DFT results

1. In2GaAs2Sb (space group #156): PBEsol enthalpy of formation -0.1 eV per atom
2. L12 FeNi3 (space group Pm-3m): SevenNet-0 (machine-learned potential) (remark: without LO-TO splitting) highest optical phonon frequency at Γ 293 cm^-1
3. CuScW2O8 (space group #15): PBEsol calculated minimum direct band gap 1.001 eV
4. MnZnO2 (space group #156), FM ordering: PBEsol total magnetic moment per atom 1.2 μB per atom